Calculated properties

| Formula | Space group | System | Theory | Diffusion barrier of interstitial copper along the most favourable path [eV] |
|---|---|---|---|---|
| PaYO4 | Fd-3m | ion: Cu, by: interstitial, directions: 1 | SCAN (on a learned potential's structures, which DFT didn't relax again where its forces were small, with any size correction from that potential's own relaxations) | 2.60 |
| Mg3Ge3V2O12 | R3 | - | r2SCAN+U (on a learned potential's structures, which DFT didn't relax again where its forces were small, with any size correction from that potential's own relaxations) | 0.76 |